{"formula": "Mg5ZnGe3O12", "sg": "P1, No. 1", "xc": "PBEsol+D3(BJ)", "remark": "doubtful: it includes the strain energy of another functional's geometry", "mixing enthalpy with respect to R-3 Zn2GeO4 and R-3 Mg2GeO4 [meV atom⁻¹]": -1.529}